* P-for-Al substitution at the Σ7 [-111] (321) symmetrical tilt GB of RuAl (CsCl prototype), solute coverage 1.0 atoms/nm²: LAK + Landauer transport (remark: the same calculation in r2SCAN missed its lab check on pure metals' clean boundaries; may not be converged) increase in resistance-area product over the clean boundary -0.090 fΩ m², RA product 1.09 fΩ m², 1 − T̄ (T̄ = mean electron transmission probability) 59.8 %, Landauer–Büttiker conductance per unit area 0.5485 ×10¹⁵ S/m²
* Mn-for-Al substitution at the Σ7 [-111] (321) symmetrical tilt GB of NiAl (CsCl prototype), solute coverage 1.09 atoms/nm²: LDA + Landauer transport (remark: the same calculation in r2SCAN missed its lab check on pure metals' clean boundaries; what a magnetic solute adds depends strongly on the functional; may not be converged) increase in resistance-area product over the clean boundary 0.049 fΩ m², RA product 0.742 fΩ m², 1 − T̄ (T̄ = mean electron transmission probability) 43.8 %, Landauer–Büttiker conductance per unit area 0.5904 ×10¹⁵ S/m²
* Sc at the Σ5 (210)[001] symmetric tilt grain boundary in bcc Mo, substituting for Mo, 1.13 solute atoms per nm²: r2SCAN + Landauer transport (remark: this method missed its lab check on pure metals' clean boundaries; may not be converged) increase in resistance-area product over the clean boundary 0.014 fΩ m², RA product 0.960 fΩ m², 1 − T̄ (T̄ = mean electron transmission probability) 53.8 %, Landauer–Büttiker conductance per unit area 0.5601 ×10¹⁵ S/m²
* Si solutes at the coherent Σ3 (112) twin, tilt axis [1-10], in bcc W, taking the place of tungsten atoms, 8.13 solute atoms per square nanometre: PBEsol with spin–orbit coupling + Landauer transport (remark: the same calculation in r2SCAN missed its lab check on pure metals' clean boundaries; the solute changed the boundary's structure; may not be converged) increase in resistance-area product over the clean boundary 0.96 fΩ m², RA product 2.15 fΩ m², 1 − T̄ (T̄ = mean electron transmission probability) 62.7 %, Landauer–Büttiker conductance per unit area 0.2921 ×10¹⁵ S/m²
* Mg substituting for Al at the Σ5 (310)[001] symmetric tilt grain boundary in θ-CuAl2, solute coverage 1.1 atoms/nm²: r2SCAN + Landauer transport (remark: this method missed its lab check on pure metals' clean boundaries; may include another fault beside the boundary; may not be converged) increase in resistance-area product over the clean boundary 0.035 fΩ m², RA product 0.537 fΩ m², 1 − T̄ (T̄ = mean electron transmission probability) 33.2 %, Landauer–Büttiker conductance per unit area 0.6183 ×10¹⁵ S/m²
* Sn at the symmetric (10-13)[1-210] tilt GB in Ru (hcp), taking the place of ruthenium atoms, 4.5 solute atoms per square nanometre: PBEsol + Landauer transport (remark: the same calculation in r2SCAN missed its lab check on pure metals' clean boundaries; may not be converged) increase in resistance-area product over the clean boundary 0.353 fΩ m², RA product 0.673 fΩ m², 1 − T̄ (T̄ = mean electron transmission probability) 54.1 %, Landauer–Büttiker conductance per unit area 0.8031 ×10¹⁵ S/m²
* nickel at a coherent Σ3 (111)[1-10] twin boundary in face-centered cubic copper, taking the place of copper atoms, 3.01 solute atoms per square nanometre: r2SCAN + Landauer transport (remark: this method missed its lab check on pure metals' clean boundaries; the solute hardly binds there; the solute's site lies off the boundary plane; may not be converged) increase in resistance-area product over the clean boundary 0.0687 fΩ m², RA product 0.0938 fΩ m², 1 − T̄ (T̄ = mean electron transmission probability) 9.48 %, Landauer–Büttiker conductance per unit area 1.010 ×10¹⁵ S/m²
* Zn substituting for Ni at the (011) twin boundary in MnP-type NiSi, 1.51 solute atoms per nm²: r2SCAN + Landauer transport (remark: this method missed its lab check on pure metals' clean boundaries; may not be converged) increase in resistance-area product over the clean boundary -0.1 fΩ m², RA product 1.74 fΩ m², 1 − T̄ (T̄ = mean electron transmission probability) 49.5 %, Landauer–Büttiker conductance per unit area 0.2842 ×10¹⁵ S/m²
* Ru substituting for Si at the (113) twin boundary in C54 TiSi2, 2.79 solute atoms per nm², with a the shortest axis and c the longest: PBEsol + Landauer transport (remark: the same calculation in r2SCAN missed its lab check on pure metals' clean boundaries; the solute changed the boundary's structure; may not be converged) increase in resistance-area product over the clean boundary 0.030 fΩ m², RA product 1.69 fΩ m², 1 − T̄ (T̄ = mean electron transmission probability) 50.3 %, Landauer–Büttiker conductance per unit area 0.2980 ×10¹⁵ S/m²
* Cu-for-Si substitution at the Σ9 (221)[1-10] STGB of fluorite-structured CoSi2, solute coverage 0.79 atoms/nm²: PBEsol + Landauer transport (remark: the same calculation in r2SCAN missed its lab check on pure metals' clean boundaries; may not be converged) increase in resistance-area product over the clean boundary -0.060 fΩ m², RA product 1.84 fΩ m², 1 − T̄ (T̄ = mean electron transmission probability) 60.1 %, Landauer–Büttiker conductance per unit area 0.3273 ×10¹⁵ S/m²
* oxygen-containing Σ = 5 (001) twist boundary in face-centred cubic Ir, taking the place of iridium atoms, 1.35 solute atoms per square nanometre: PBEsol + Landauer transport (remark: the same calculation in r2SCAN missed its lab check on pure metals' clean boundaries; may not be converged) increase in resistance-area product over the clean boundary 0.067 fΩ m², RA product 0.667 fΩ m², 1 − T̄ (T̄ = mean electron transmission probability) 57.7 %, Landauer–Büttiker conductance per unit area 0.8640 ×10¹⁵ S/m²
* F at the Σ3 (112)[1-10] symmetric tilt grain boundary in fcc Al, substituting for Al, 1.28 solute atoms per nm²: PBEsol + Landauer transport (remark: the same calculation in r2SCAN missed its lab check on pure metals' clean boundaries; may not be converged) increase in resistance-area product over the clean boundary 0.072 fΩ m², RA product 0.368 fΩ m², 1 − T̄ (T̄ = mean electron transmission probability) 35.5 %, Landauer–Büttiker conductance per unit area 0.9637 ×10¹⁵ S/m²
* Ni in fcc Rh (at the Σ7 (321)[-111] STGB), taking the place of rhodium atoms, 3.7 solute atoms per square nanometre: LDA + Landauer transport (remark: the same calculation in r2SCAN missed its lab check on pure metals' clean boundaries; what a magnetic solute adds depends strongly on the functional; the functionals differ on the solute's moment; may not be converged; its magnetic state is unsure) increase in resistance-area product over the clean boundary -0.049 fΩ m², RA product 0.457 fΩ m², 1 − T̄ (T̄ = mean electron transmission probability) 51.2 %, Landauer–Büttiker conductance per unit area 1.122 ×10¹⁵ S/m²